First-principles data

[Boltzmann equation in PET-MAD, on a structure that the potential relaxed and DFT didn't] Al1 O4 V1 (C2/m), temperature: 600: share of the lattice thermal conductivity that is tunnelling between modes at 600 K by the Boltzmann equation in a learned potential = 14 %, share of the heat-carrying phonons' scattering that is by four-phonon collisions at 600 K by the Boltzmann equation in a learned potential = 11 %, free path beyond which half of the heat is carried at 600 K by the Boltzmann equation in a learned potential = 15.5 nm
[Boltzmann equation in PET-MAD, on a structure that the potential relaxed and DFT didn't] O2 Zr1 (Pnma), temperature: 600: share of the lattice thermal conductivity that is tunnelling between modes at 600 K by the Boltzmann equation in a learned potential = 11 %, share of the heat-carrying phonons' scattering that is by four-phonon collisions at 600 K by the Boltzmann equation in a learned potential = 9 %, free path beyond which half of the heat is carried at 600 K by the Boltzmann equation in a learned potential = 11.1 nm